Simulation summary

At the r²SCAN+rVV10 level, the TiN/o-Hf0.5Zr0.5O2/TiN stack in short circuit ((001)-oriented Pca2_1 film, Ti-terminated (111) electrodes) (8 cation planes thick, ordered alloy, rock-salt TiN strained to fit the film, abrupt single-domain model, polarization counted from cubic fluorite, with 1 O added for each outermost cation at its top interface, polarized toward the top interface) (remark: not checked against measurements) shows an out-of-plane strain in the film's middle (relative to the bulk at the same in-plane lattice) of 0.1 % and a mean out-of-plane polar cation-anion offset in the bulk of 0.29 Å. According to r²SCAN+rVV10, a wurtzite GaN(0001) capacitor with Zr-terminated ZrB2(0001) electrodes under short-circuit boundary conditions (film thickness 8 cation planes, AlB2-structured ZrB2 strained in-plane to match the film, atomically sharp interfaces, single-domain state) (remark: not checked against measurements) has an out-of-plane strain in the film's middle (relative to the bulk at the same in-plane lattice) of 0.1 % and a mean out-of-plane polar cation-anion offset in the bulk of 0.64 Å. According to r²SCAN+rVV10, the TiN(001)/w-Al0.67Sc0.33N(0001)/TiN(001) heterostructure under short-circuit boundary conditions (single-domain film of 8 cation layers, zigzag-chain ordering of the minority cation, abrupt interfaces, rocksalt TiN coherently strained to the film) (remark: not checked against measurements; the electrode is strained by up to 5.6%) has an out-of-plane strain in the film's middle (relative to the bulk at the same in-plane lattice) of -0.8 %. At the r²SCAN+rVV10 level, ferroelectric t-PbTiO3(001) (P4mm) between (001)-oriented platinum plates with no voltage across them (17 cation planes thick, ending in TiO2, fcc Pt strained to fit the film, abrupt single-domain model, with Sn in place of all the outermost cations at its top interface, polarized toward the top interface) (remark: not checked against measurements) shows an out-of-plane strain in the film's middle (relative to the bulk at the same in-plane lattice) of 2.3 % and a mean out-of-plane polar cation-anion offset in the bulk of 0.41 Å.